First-principles data

crystal, symmetry, functional, difference between the lowest direct and fundamental band gaps (E_dir − Eg) in DD-r2SCANH [eV]
tetragonal K2(BF4)Cl, P-4m2, DD-r2SCANH, 0.07